With PBE+D3(BJ), we obtain for BiSb3I12 (R3) a density of 5.331 g/cm3, a mean nearest-neighbor separation of 3.030 Å, a cell length a of 7.425 Å, a lattice constant c of 41.05 Å, an average bond length from Bi to its 6 closest atoms of 3.091 Å and an average bond length from Sb to its 6 closest atoms of 3.036 Å.
With r2SCAN, we obtain for a (101) slab of WSi2 (ca. 9 Å thick, outermost silicon exchanged for germanium) a work function Φ of 5.0 eV.